Formula, Case, Method, Remark, Coverage-induced change in adsorption energy from the clean surface (positive if weaker) [eV]
Mo((CH3)3CN)2(N(CH3)2)2 adsorbed on Mo(110) precovered with 24.0 B per nm², 1.75 nm² cell, optB88-vdW//rev-vdW-DF2, the same calculation in rev-vdW-DF2 missed its lab check on clean surfaces; the search may have missed a lower arrangement of the layer; it binds differently on the clean surface, 0.59